First-principles data

Compound, System, Method, Remark, Result
layered hexagonal (held flat) Zn0.67Mg0.33O with Se on 4.17% of the anion sites, "fully relaxed, single Zn32Mg16O46Se2 SQS", HSE06 on r²SCAN+rVV10 geometries, this method missed its lab check, calculated VBM–CBM gap (counting any defect levels) 2.63 eV
"B1 MgO in which 1 Mg atoms are replaced by B and 1 O atoms by N, in 16 formula units", "lowest-energy configuration in the search, zero-stress geometry, symmetry Cm", GGA-PBEsol, not checked against measurements, calculated VBM–CBM gap 3.93 eV
rutile TiO2 with 1 Zn for Ti and 2 F for O in 16 formula units, "lowest arrangement found, stress-free, space group C2/m", r²SCAN+rVV10, not checked against measurements, calculated VBM–CBM gap 2.35 eV
"tetragonal P42/nmc HfO2 with Sr and Mo substituting 6.25% and 6.25% of the cations, respectively", "fully relaxed, single Hf28Sr2Mo2O64 SQS", GGA-PBEsol, "not checked against measurements; the tetragonal cell is distorted, and is tetragonal only on average", calculated VBM–CBM gap (counting any defect levels) 2.14 eV
van der Waals bilayer of MoSSe in AbA BcB registry with the S sides of its two S-Mo-Se layers facing each other, "2 GPa pressure applied perpendicular to the layers, first letter is the lowest site, anion sites in capitals", optB86b-vdW, not checked against measurements, calculated VBM–CBM gap 0.76 eV
"antipolar Pbca phase of ZrO2 with La and V substituted on 3.12% and 3.12% of the cation sites, respectively", "fully relaxed, single Zr30LaVO64 SQS", HSE06 on r²SCAN+rVV10 geometries, not checked against measurements, calculated VBM–CBM gap (counting any defect levels) 3.11 eV
"lithium and tantalum co-doped AlN, hexagonal BN-like polymorph with planarity enforced, 12.5% and 12.5% of cation sites respectively", "fully relaxed, single Al36Li6Ta6N48 SQS", r²SCAN, the same calculation in HSE06 missed its lab check, calculated VBM–CBM gap (counting any defect levels) 0.30 eV
Zn-substituted perovskite SrZrO3 (1 Zn on Sr sites per 8 formula units), "stress-free, space group Pm", r²SCAN+rVV10, not checked against measurements, calculated VBM–CBM gap 4.29 eV
polar orthorhombic (Pca21) HfO2 with Ca on 6.25% of the cation sites and Ta on 12.5% of the cation sites, "stress-free, one quasi-random Hf26Ta4Ca2O64 cell", r²SCAN, not checked against measurements, calculated VBM–CBM gap (counting any defect levels) 3.97 eV
zinc blende Al0.75Sc0.25N with Hf on 2.08% of the cation sites and C on 2.08% of the anion sites, "stress-free, one quasi-random Al35Sc12HfCN47 cell", HSE06 on r²SCAN+rVV10 geometries, this method missed its lab check, calculated VBM–CBM gap (counting any defect levels) 3.27 eV
non-polar orthorhombic (Pbcn) HfO2 with Gd on 12.5% of the cation sites and F on 6.25% of the anion sites, "stress-free, one quasi-random Hf28Gd4O60F4 cell", HSE06 on r²SCAN+rVV10 geometries, not checked against measurements; 4f levels left out, calculated VBM–CBM gap (counting any defect levels) 6.51 eV
wurtzite Al0.67Sc0.33N co-doped with Ca (8.33% of cation sites) and Ti (8.33% of cation sites), "fully relaxed, single Al24Sc16Ti4Ca4N48 SQS", HSE06 on r²SCAN+rVV10 geometries, this method missed its lab check, calculated VBM–CBM gap (counting any defect levels) 2.78 eV
"AlN (wurtzite, overall cation-site occupancy: Mg 12.5%, Hf 12.5%, dopants in full columns along c)", "mechanically free, Al36Mg6Hf6N48 cell, homogeneous polarity inversion along the layered hexagonal pathway", HSE06 on r²SCAN+rVV10 geometries, -, calculated VBM–CBM gap (at the transition state) 3.40 eV
"O-deficient, N-doped monoclinic Hf0.5Zr0.5O2 (P21/c), 3.12% of anion sites holding N and 1.56% of O sites empty for charge neutrality", "epitaxial constraint: polar phase (111), biaxial strain -2%, orientation of lowest energy for this phase, 1 SQS, Hf16Zr16O61N2", r²SCAN+rVV10, not checked against measurements; the monoclinic phase is strongly distorted, calculated VBM–CBM gap (counting any defect levels) 3.80 eV
6-layer stack of BN in Ab Bc Ca Bc Ca Ab stacking, "stacking listed bottom to top, anions in uppercase", r²SCAN+rVV10, not checked against measurements, calculated VBM–CBM gap 4.69 eV
"Ge,Ti-codoped polar orthorhombic ZrO2 (Pca2₁) with 6.25% Ge and 6.25% Ti on the cation sites", "stress-free, one Zr28Ge2Ti2O64 SQS, homogeneous ferroelectric reversal along the tetragonal-mediated path", HSE06 on r²SCAN+rVV10 geometries, the polar phase is strongly distorted, calculated VBM–CBM gap (at the transition state) 4.77 eV
O-doped wurtzite Al0.75Sc0.25N with O on 6.25% of anion sites and charge-compensating vacancies on 2.08% of cation sites, "film orientation (0001), biaxial strain +2%, one Al35Sc12N45O3 SQS, switching path: uniform, via layered hexagonal", HSE06 on r²SCAN+rVV10 geometries, -, calculated VBM–CBM gap (at the transition state) 3.14 eV
polar orthorhombic (Pca21) HfO2 with Ti on 6.25% of the cation sites, "(001) film at 0% biaxial strain, one quasi-random Hf30Ti2O64 cell, uniform polarization reversal through the tetragonal structure", HSE06 on r²SCAN+rVV10 geometries, -, calculated VBM–CBM gap (at the transition state) 4.99 eV
bilayer of HfSSe (Se-Hf-S from the bottom) on ZrS2 in AbC BaC stacking, "stacking notation starts at the bottom, capitals mark anions, common in-plane lattice imposed on the layers", HSE06 on r²SCAN+rVV10 geometries, not checked against measurements, calculated VBM–CBM gap 1.25 eV
non-polar orthorhombic HfO2 (space group Pbcn) co-doped with 6.25 cat.% Sc and 6.25 cat.% V, "fully relaxed, single Hf28Sc2V2O64 SQS", HSE06 on r²SCAN+rVV10 geometries, not checked against measurements, calculated VBM–CBM gap (counting any defect levels) 3.62 eV
monoclinic (P21/c) Hf0.5Zr0.5O2 with Y on 3.12% of the cation sites and F on 1.56% of the anion sites, "stress-free, one quasi-random Zr16Hf15YO63F cell", HSE06 on r²SCAN+rVV10 geometries, not checked against measurements, calculated VBM–CBM gap (counting any defect levels) 5.42 eV
"aluminum and phosphorus co-doped Hf0.5Zr0.5O2, monoclinic P21/c polymorph, 6.25% and 6.25% of cation sites respectively", "fully relaxed, single Hf14Zr14Al2P2O64 SQS", r²SCAN+rVV10, not checked against measurements; a more distorted form of the stress-free monoclinic phase is lower, calculated VBM–CBM gap (counting any defect levels) 4.25 eV
zb-ZnS:Mg with Mg on 4.17% of cation sites, "fully relaxed, single Zn46Mg2S48 SQS", GGA-PBEsol, the same calculation in HSE06 missed its lab check, calculated VBM–CBM gap (counting any defect levels) 2.12 eV
"CaTiO3 (perovskite, 8 f.u. cell, 4 Bi in place of Ca, 4 Sc in place of Ti)", "single special quasirandom structure, fully relaxed (zero stress), SG Cc", DD-PBE0 on r²SCAN+rVV10 geometries, not checked against measurements, calculated VBM–CBM gap 3.98 eV
"magnesium and titanium co-doped GaN, hexagonal BN-like polymorph with planarity enforced, 16.7% and 16.7% of cation sites respectively", "lattice-matched in plane to wurtzite (0001), biaxially strained by -2%, one SQS supercell (Ga32Mg8Ti8N48)", r²SCAN+rVV10, the same calculation in HSE06 missed its lab check, calculated VBM–CBM gap (counting any defect levels) 1.50 eV
wurtzite GaN co-doped with Zn (8.33% of cation sites) and Zr (8.33% of cation sites), "film orientation (0001), +2% biaxial strain, single quasi-random Ga40Zn4Zr4N48 supercell, lowest unconstrained path located for switching 48 formula units", HSE06 on r²SCAN+rVV10 geometries, -, calculated VBM–CBM gap (at the transition state) 2.55 eV
"Si,Ce-codoped polar orthorhombic HfO2 (Pca2₁) with 3.12% Si and 3.12% Ce on the cation sites", "zero stress, single Hf30SiCeO64 SQS, homogeneous polarization switching via Pbcm, O ions crossing the cation planes", HSE06 on r²SCAN+rVV10 geometries, -, calculated VBM–CBM gap (at the transition state) 3.79 eV
"Ba,Nb-codoped polar orthorhombic HfO2 (Pca2₁) with 3.12% Ba and 6.25% Nb on the cation sites", "zero stress, single Hf29Nb2BaO64 SQS, homogeneous polarization switching via Pbcm, O ions crossing the cation planes", HSE06 on r²SCAN+rVV10 geometries, -, calculated VBM–CBM gap (at the transition state) 4.53 eV
bilayer of BiTeI (I-Bi-Te from the bottom) on BiTeI (Te-Bi-I from the bottom) in AbC BcA stacking, "stacking listed bottom to top, anions in uppercase", HSE06 on r²SCAN+rVV10 geometries, not checked against measurements, calculated VBM–CBM gap 1.97 eV
rock-salt ZnO with 12.5% In substitution and 6.25% compensating cation vacancies (both per cation site), "fully relaxed, single Zn39In6O48 SQS", GGA-PBEsol, the same calculation in HSE06 missed its lab check, calculated VBM–CBM gap (counting any defect levels) 0.71 eV
tetragonal (P42/nmc) ZrO2 with Nb on 6.25% of the cation sites and N on 3.12% of the anion sites, "stress-free, one quasi-random Zr30Nb2O62N2 cell", HSE06 on r²SCAN+rVV10 geometries, not checked against measurements, calculated VBM–CBM gap (counting any defect levels) 4.74 eV
rock salt ZnO with Co on 16.7% of the cation sites, "stress-free, one quasi-random Zn40Co8O48 cell", r²SCAN+rVV10, the same calculation in HSE06 missed its lab check, calculated VBM–CBM gap (counting any defect levels) 0.73 eV